SbAsO$_{4}$ (C2/c, monoclinic) by r2SCAN+D4 -> Sb s character of the valence band edge 27 %